Mn2Co3Si (space group P6_3/mmc, no. 194) was studied in r2SCAN, where its magnetic moment per atom equals 2.07 μ_B/atom.
Within r²SCAN+rVV10, Zn2Al2S5 (space group P2_1, no. 4) is found to have a mean atomic volume of 20.4 A^3/atom.
The (10-1) surface of HfZr5N6 (space group C2/m) was studied in r2SCAN, where its surface energy equals 1.59 J m-2.
Within r2SCAN, ZnGa2GeN4 (space group Pmn21) is found to have a calculated density of 6.10 g cm⁻³, a signed distance to the hull of all other phases (positive above) of -1 meV per atom and an atomization energy per atom of 4.27 eV/atom.